Simulation summary

beta-Si3N4 (P63/m), interstitial C, net spin 1 μB at charge -3 and 0 μB at charge -4, in a metastable form at charge -3
functional: DD-r2SCAN
remark: one charge is never the lowest (negative U); the same atoms are lower as another defect; an unsure charge correction; such barriers missed their lab check, and real ones can be far lower
classical e⁻ capture barrier (CCD curve crossing, q_initial = -3): 0.05 eV
E_b (Marcus), electron capture, q = -3: 0.10 eV
Marcus barrier for hole capture in charge state -4: 1.61 eV